Simulation summary

With r2SCAN meta-GGA, we obtain for Be incorporated on the Ba sublattice in rhombohedral BaTiO3 a Be–O nearest-neighbour bond length for charge +2 of 1.55 Å, a displacement of Be from the lattice site in charge state +2 of 1.44 Å, a Be–O nearest-neighbour bond length for charge 0 of 1.58 Å and a displacement of Be from the lattice site in charge state 0 of 1.53 Å.

Calculations on Be incorporated on the Zr sublattice in ZrSiO4 [I41/amd] with DD-RSH-CAM yield a Be–O nearest-neighbour bond length for charge -1 of 1.54 Å, a displacement of Be from the lattice site in charge state -1 of 1.25 Å, a Be–O nearest-neighbour bond length for charge -2 of 1.56 Å and a displacement of Be from the lattice site in charge state -2 of 1.20 Å.